Computed values

formula	symmetry	system	method	remark	result
Al5 Ni2 Zr1	I4/mmm	(001) top surface, current in that plane and perpendicular to [100], single crystal with fully diffuse surfaces	r²SCAN + a Boltzmann size-effect model	not checked against measurements; its bulk resistivity comes from a calculation that missed its lab check	ρ(295 K) of a square wire, w = h = 5 nm 34.1 μΩ-cm; ρ(295 K) of a square wire, w = h = 10 nm 22.6 μΩ-cm; ρ(295 K) of a square wire, w = h = 20 nm 16.7 μΩ-cm
amorphous Al2O3 on amorphous Si3N4	-	Si atom (bonded to 3 O at 1.62 to 1.65 Å and 1 N at 1.69 Å; 0.1 Å into the amorphous Si3N4 from the interface) in a stack	PBEsol ΔSCF on HSE06 geometries	atoms' shifts narrowly missed their lab check; one small model of the interface; the frozen core made Si's shifts 12% too large in test molecules	Si 2p BE shift (reference: mean peak position inside the amorphous Si3N4 film) 1.16 eV; initial-state (IS) term of the Si 2p core-level shift (CLS) with the mean line inside the amorphous Si3N4 taken as zero 0.61 eV; ΔBE(Si 2p) from final-state screening (vs. a-Si3N4 interior average) 0.55 eV
gas-phase reaction AlH2(iPr-amd) → AlH2(CH3CH(CH3)NC(CH3)NCHCH3) + CH3	-	iPr-amd: N,N'-diisopropylacetamidinate	r²SCAN-D4//PBE0-D3(BJ)	not checked against measurements; a structure keeps a stray imaginary mode	enthalpy of reaction at 298 K 282.2 kJ mol⁻¹
bond scission of adsorbed CCHC(C)CH(C)O that gives CCHC(C)CHC* and O* on ruthenium (10-11)	-	-	r²SCAN+rVV10//rev-vdW-DF2	not checked against measurements	ΔE_r (each adsorbed species calculated separately) -1.80 eV
short-circuited metal-insulator-metal stack of hexagonal wurtzite AlN(0001) with LaO-terminated LaNiO3(001) on both sides	-	8 cation planes thick, cubic perovskite LaNiO3 strained to fit the film, abrupt single-domain model, at the interface that the polarization points toward	r²SCAN+rVV10	not checked against measurements; an electrode reconstructed	interfacial Al–O contact density (Al in the film, O in the electrode) 7.2 per nm²; minimum distance between Al in the film and O in the electrode 1.72 Å; mean interfacial bond length between film Al and electrode O 1.73 Å; interfacial Al–La contact density (Al in the film, La in the electrode) 21.6 per nm²; minimum distance between Al in the film and La in the electrode 3.66 Å; mean interfacial bond length between film Al and electrode La 3.77 Å
gaseous BF3(thf)	-	thf: tetrahydrofuran	PBE0-D3(BJ)	-	permanent dipole moment 6.50 D; highest occupied molecular orbital eigenvalue, ε_HOMO -9.28 eV; calculated E_gap (HOMO-LUMO) 8.80 eV; vibrational zero-point energy 348.4 kJ mol⁻¹; S°(298 K) 388 J/(mol K); harmonic ν̃ of the most intense IR band 1293 cm^-1
gaseous NClBr⁺	-	singlet, cation of: bromochloronitrogen	B2GP-PLYP-D3(BJ)//ωB97X-D3(BJ)	-	electronic energy of the triplet state with respect to the singlet state 0.46 eV
NH2* → NH* + H* on N-precovered, Si-terminated tetragonal MoSi2(112) (9.7 N/nm²)	-	1.24 nm² cell	r²SCAN+rVV10//rev-vdW-DF2	the same calculation in rev-vdW-DF2 missed its lab check on clean surfaces' barriers; the layer has a lower arrangement that the search missed; the barrier may be too high, as the path starts above the reactants' lowest state; the surface itself rearranges; may include a further rebuilding of the surface; the barrier may be too low, as DFT didn't follow the whole path	transition-state energy relative to that on the clean surface, both referenced to the gas phase -0.22 eV